First-principles data

With GGA-PBEsol, we obtain for ZrMo3 (space group Fm-3m) a bulk modulus K of 220 GPa. Calculations on Ba2Cu2NiO2Se2 (space group I4/mmm) with GGA-PBEsol (remark: without LO-TO splitting) yield a highest Γ-point phonon frequency of 434 cm-1.